DFT results

crystal & space group & system & functional & remark & EA [eV] \\
\hline
(11-20)-oriented RbCaCO$_{3}$F surface & P-6m2, hexagonal & t$_{film}$ = 12.8 Å & HSE12 & - & 1.17 \\
Cd2OSe & I-42d & (110) surface, 3.9 Å film & PBEsol & - & 4.09 \\
Bi$_{2}$Sb$_{4}$S$_{4}$Te$_{5}$ & - & tin-for-bismuth substitution (next to 2 S and 4 Te) in a sheet, substitution level 1/4 & HSE06 & doubtful & 5.10 \\
KNaZnSe$_{2}$ & - & (001) thin film, thickness ≈ 8 Å, indices referred to the ordered cell, O substituted for the outermost Se & r²SCAN & - & 1.75 \\